Task: estimate the HISS result for ordered Sn0.4Si0.2Ge0.4 in R3m (at 8 GPa).
Answer: volume 23.9 Å³/atom

Task: estimate the DFT (PBEsol) result for LaAg2Zn in R-3m.
Answer: computed band gap Eg 0.00 eV

Q: What does DFT (PBEsol) give for ordered Cd0.25Zn0.75O in P-4m2?
A: The G_VRH is 30.80 GPa, the VRH-averaged elastic modulus E is 85.82 GPa, the elastic stiffness c11 is 192.4 GPa, the elastic stiffness c12 is 82.04 GPa and the elastic stiffness c13 is 124.2 GPa.

Q: What does hybrid DFT (HSE06) give for AgHgSbO4 in I-4 (remark: doubtful)?
A: The computed Eg (direct) is 1.051 eV.

Q: What does PET-OMat-S (machine-learned potential) give for HfIn3 in Fmmm?
A: The volume is 22.7 Å³/atom.

Q: What does HSEsol give for Bi2S2Se in Immm?
A: The computed Eg (direct) is 1.366 eV.

Q: What does optB88-vdW give for Cu4Sn in I4/m (-1.6% biaxial strain in the (001) plane)?
A: The DOS near EF (about ±0.2 eV) is 0.268 states/eV per atom, the strain-induced change in total energy is 2.024 meV per atom and the mean in-plane stress σ∥ (positive = tensile) is -1.735 GPa.

Task: estimate the DFT (PBEsol) result for Ti3TaO in Pm-3m.
Answer: lowest Γ-point phonon frequency excluding acoustic modes (imaginary reported as negative) 182.4 1/cm

Q: What does MACE-MPA-0 (machine-learned potential) give for Ag2Zn5Al in I4/mmm?
A: The lowest Γ-point phonon frequency excluding acoustic modes (imaginary reported as negative) is 55.93 1/cm.

Task: estimate the SG4 result for TaP in I4_1md (-1.6% uniaxial strain along [110]).
Answer: lowest Γ-point phonon frequency excluding acoustic modes (imaginary reported as negative) 145.5 1/cm

Task: estimate the SOGGA11 result for Na2CdSnTe4 in I-4.
Answer: E_f -0.61 eV/atom

Q: What does PBEsol+D3(BJ) give for SrBaO4 in C2/m (remark: doubtful: it includes the strain energy of another functional's geometry)?
A: The E_f is -2.11 eV/atom.

Q: What does hybrid DFT (HSE06) give for CsLaHgBr6 in P312 (at 1 GPa)?
A: The a-axis lattice constant is 7.492 angstrom, the unit-cell parameter c is 7.395 angstrom, the density ρ is 4.397 g/cm^3 and the mean nearest-neighbour distance is 2.911 angstrom.

Q: What does AM05 give for CoAu3 in P4/mmm (remark: not the ground state)?
A: The DOS near EF (about ±0.2 eV) is 1.097 states/eV per atom, the mean Fermi velocity ⟨vF⟩ is 2.966 10⁵ m/s, the electron spin polarization in an energy window around EF is -72.51 % and the largest atomic spin magnetic moment is 1.778 μB.

Q: What does DFT (PBEsol) give for Ta5V in P4/mmm (-1.5% uniaxial strain along [110])?
A: The volume is 16.8 Å³/atom.

Q: What does DFT (PBEsol) give for BeCdSi2As4 in I-4 (remark: without LO-TO splitting)?
A: The ω_max(Γ) is 479 1/cm.

Q: What does DFT (PBEsol) give for HgSbP in R3m?
A: The lowest Γ-point phonon frequency excluding acoustic modes (imaginary reported as negative) is 34.43 1/cm.

Task: estimate the DFT (r2SCAN) result for Al5P2Sb3 in C2.
Answer: hole conductivity effective mass (directional harmonic mean) 0.337 m0 and maximum phonon frequency at Γ (simulation cell) 406.1 1/cm

Q: What does DFT (PBEsol) give for NaBeAs in P-6m2?
A: The K0 is 46 GPa.

Task: estimate the HISS result for YAuS2 in P2/m.
Answer: computed band gap Eg 2.21 eV

Q: What does hybrid DFT (HSE06) give for SrVAsO6 in P312?
A: The E_f is -2.18 eV/atom.

Q: What does PET-OMAD-S (machine-learned potential) give for TiNbRu2 in P4/mmm?
A: The E_f is -0.45 eV/atom.

Task: estimate the r2SCAN50 result for GaIn4P2As3 in Imm2.
Answer: computed band gap Eg 2.91 eV

Task: estimate the LDA (VWN) result for ordered Mg0.25Cd0.75S in P3m1 (+3% uniaxial strain along [0001]).
Answer: computed Eg (direct) 1.121 eV